Simulation summary

orthorhombic YFeB4 (space group Pbam) by DFT-r2SCAN => energy of formation -0.6 eV per atom
tetragonal Zr2TiCu (space group P4/mmm) by DFT-r2SCAN => volume 19 Å³ per atom
tetragonal La2Co2O7 (space group I-4) by r2SCAN+U => quadrupole coupling size (Co) 87.5 MHz, highest NQR line (Co) 18.7 MHz
La8Zn2Ge (space group C2/m) by DFT-r2SCAN => colour CIELAB (L*) 85, colour CIELAB (a*) -1, colour CIELAB (b*) 2, colour CIELAB (C*) 2
tetragonal In2GaSe4 (space group I-42m) by r2SCAN+rVV10 => colour CIELAB (L*) 53, colour CIELAB (a*) -1, colour CIELAB (b*) -6, colour CIELAB (C*) 6
rhombohedral AcMg4In2 (space group R-3m) by DFT-r2SCAN => reflectance (450 nm) 68 %, reflectance (550 nm) 65 %, reflectance (633 nm) 63 %, reflectance (650 nm) 62 %
trigonal CsNBr (space group P-3m1) by r2SCAN+rVV10 => electron density of states mass 16 m_e, effective density of conduction states at 300 K 1.6e+21 per cm³, distance to the next conduction band 0.01 eV, hole mass 3.1 m_e, hole density of states mass 8.6 m_e, effective density of valence states at 300 K 6.4e+20 per cm³
triclinic CoP4O12 (space group P-1) by r2SCAN+U => elastic constant (C45) 3.2 GPa, elastic constant (C46) -0.7 GPa, elastic constant (C56) 11.4 GPa
Cu5Te2Se2 (space group C2/m) by DFT-r2SCAN => permittivity at 633 nm (ε1) -0.80, permittivity at 633 nm (ε2) 2.7
monoclinic Y3Au2Al4 (space group C2/m) by DFT-r2SCAN => plasma frequency 2.96 eV, rms Fermi velocity 4.27 ×10⁵ m/s, resistivity times mean free path 25.9 ×10⁻¹⁶ Ω m², lowest plasma frequency 2.37 eV, highest plasma frequency 3.71 eV, resistivity times mean free path along best axis 17.3 ×10⁻¹⁶ Ω m²
tetragonal Zn5In2Te8 (space group I-4m2) by r2SCAN+rVV10 => volume 31 Å³ per atom
monoclinic (H3O)K(HSO4)2 (space group P21/c) by DFT-r2SCAN => energy above hull 0.0 meV/atom, cohesive energy 3.97 eV/atom, density 2.11 g/cm³